| crystal | case | functional | remark | result |
|---|---|---|---|---|
| atomic F on the stepped Mo(321) surface | 1.8 F atoms/nm², most stable site | BEEF-vdW on rescaled rev-vdW-DF2 geometries | the same calculation in rev-vdW-DF2 missed its lab check on pure metals | adsorption energy (F taken from gaseous HF minus ½ H2, negative if exothermic) -1.93 eV |
| gas-phase reaction Rh(acac)3 + NH3 → Rh(NH2)(acac)2 + Hacac | acac: acetylacetonato | transition-state theory on ωB97M(2)//PBE0-D3(BJ) | not checked against measurements; the saddle lies below the separated products; a lower saddle may have been missed; the barrier from the reactants' complex may be much higher | lg(k′/s⁻¹) at 200 °C and 100 Pa coreactant partial pressure, pseudo-first-order -9.3; lg(k′/s⁻¹) at 300 °C and 100 Pa coreactant partial pressure, pseudo-first-order -7.1; lg(k′/s⁻¹) at 400 °C and 100 Pa coreactant partial pressure, pseudo-first-order -5.5 |
| amorphous HfO₂ with 6.7 OH/nm² | tetrakis(dimethylamido)hafnium adsorbed on a full inhibitor layer of trimethoxy(phenyl)silane (bound by SiPh(OMe)3 + H* → SiC8H11O2* + CH4O; 2.5 per nm²), surface cell area 1.19 nm² | transition-state theory on ωB97M-V//r2SCAN+rVV10 | not checked against measurements; one patch of a glass that a learned potential made; with estimated vibrations | molecular desorption activation energy from the local Arrhenius slope at 250 °C 0.87 eV; log10 of the first-order rate constant for molecular desorption in s⁻¹ at 150 °C 8.7; log10 of the first-order rate constant for molecular desorption in s⁻¹ at 250 °C 10.7; log10 of the first-order rate constant for molecular desorption in s⁻¹ at 350 °C 12.0 |
| PO adsorbed on Al-terminated RuAl(100) | - | rev-vdW-DF2 | - | net Bader charge of the adsorbate -2.10 e; ΔΦ_ads at an area of 1.07 nm² per adsorbate 0.53 eV; highest harmonic wavenumber of the adsorbate 559 cm⁻¹ |
| the fourth transition state in the aqueous cleavage of the Si-O bond of SiF3-OSi(OH)3 (a cluster model of SiO2) by F⁻ with NH4⁺ | 3 further explicit waters, etchant at 1 mol/L, its parts already together, associative path; at this point: H transfer | ωB97M-V/SMD//B3LYP-D4 | - | Si–O(leaving group) Wiberg bond index 0.41; IAO partial charge of the central Si 1.96 e; charge of the departing O atom in the intrinsic atomic orbital basis -0.92 e |
| clean C54-TiSi₂(001) slab | O atom (bonded to C, and to Ti of the surface) of intact adsorbed CoCp(CO)2, θ = 0.64 nm⁻² | RPBE ΔSCF on r2SCAN+rVV10 geometries | its lab check passed, but had no case like this; the thin slab distorts; the surface is metastable, as it has a lower form; at best metastable, as a reacted form is lower; a bond of the surface opens | EB(O 1s) (EF = 0, calibrated to one experimental line) 531.53 eV |
| wurtzite GaN | Ga on the N site, charge +1, spin 3/2, about C3v symmetry, nucleus: Ga with 4 N at 1.96 to 1.97 Å, 3.27 Å from the atom with the most spin | DFT-HSE06 | the isotropic part lacks core polarization | smallest-magnitude principal value of the ⁶⁹Ga hyperfine tensor -11.1 MHz; intermediate-magnitude principal value of the ⁶⁹Ga hyperfine tensor -11.6 MHz; gallium-69 hyperfine parameter along the principal axis of strongest coupling -11.6 MHz |
| gas-phase reaction GeCl3(StBu) → GeCl3(SH) + Me2C=CH2 | - | ωB97M(2)//PBE0-D3(BJ) | not checked against measurements | single-step enthalpy barrier at 298 K 186.8 kJ/mol |
| the gas-phase ion-pair formation e⁻ + IrCl2(OH) → IrCl(OH)⁺ + Cl⁻ + e⁻ | - | PBE0-D3(BJ)//ωB97X-D3(BJ) | not checked against measurements; a ground state's spin is unsure | reaction threshold energy from thermochemistry at 0 K 8.63 eV |
| extra H atom at an interstitial site near the amorphous HfO₂/amorphous SiO₂ interface | 5.5 Å from interface 2 in a-HfO₂, bonded to 1 O for q = +2 and to 3 Hf for q = -1 | DFT-r2SCAN | one site in one model; a metastable level in HSE06; the H stays a proton, with its electrons on the stack's own atoms; the same calculation in HSE06 missed its lab check | 0/-1 CTL referenced to the VBM of amorphous HfO₂ 1.22 eV |
| single Mn atom on free-standing ML 1H-WS₂ with an in-plane S divacancy, both vacancies in the top face at adjacent sites | at its adsorption site for approach from above | r2SCAN+rVV10 | - | q_Bader(Mn) 0.61 e; Hirshfeld spin moment of Mn 3.86 μ_B; total magnetisation 3 μ_B; d_min(Mn–W) 2.60 angstrom |
| the gas-phase dissociative electron attachment e⁻ + SnCl2(SMe2) → SnCl(SMe2)⁻ (as loosely held pieces) + Cl | - | PBE0-D3(BJ)//ωB97X-D3(BJ) | not checked against measurements | reaction threshold energy from thermochemistry at 0 K 3.12 eV |
| wet-etch step in which aqueous Cl⁻ breaks the Ti-N bond of Ti(OH)₃-NHTi(OH)₃ (a surface cluster model of surface-oxidized titanium nitride) | with 3 extra explicit water molecules and 1 M etchant, route where the new group first attaches to the metal | ωB97M-V/C-PCM//B3LYP-D4 | this method missed its lab check; includes the metal's uptake of water; the metal may hold too few waters; forms with a further bridge, which can be much lower, were left out | ΔGPC relative to isolated reactants (T = 25 °C) -67.9 kJ/mol |
| reaction in which the F⁻ anion in water splits the Si–N bond of Si(OH)-NH at one vertex of a Si₄(NH)₆ cage mimicking silicon nitride (all other vertices bearing H) | 3 additional explicit waters, etchant concentration 1 mol/L, associative mechanism, alternative to the lowest-energy path located | r2SCAN-D4/SMD//B3LYP-D4 | this method missed its lab check; ωB97M-V's Si-N barriers are far below those from measured etch rates | maximum Gibbs energy rise from the reactants or any minimum to a later transition state at 25 °C 42.1 kJ/mol |
| the product complex of the gas-phase reaction Ru(C2H5)Cp(CO)2 + SiH(OSiH3)3 → RuHCp(CO)2 + Si(OSiH3)3(CH2CH3) | singlet; second reactant: a molecular model of a hydride; surface modeled: silica | ωB97M-V//ωB97X-D3(BJ) | not checked against measurements | ΔH_298 with respect to the isolated reactants -108.6 kJ/mol |
| N substituting for one Sc atom at a depth of 0.2 Å in Al/Sc-terminated Al₃Sc(111) | optimized geometry has N off its nominal site | RPBE on rescaled rev-vdW-DF2 geometries | the same calculation in rev-vdW-DF2 missed its lab check on pure metals; run without spin, though it may be magnetic; metastable, as a structure with a displaced host atom lies lower | E_form(N_Sc) with respect to NH₃(g) − 3/2 H₂(g) and solid Sc 2.44 eV; segregation energy relative to the equivalent site 4.9 Å below the surface (negative if this site is favored) -0.26 eV |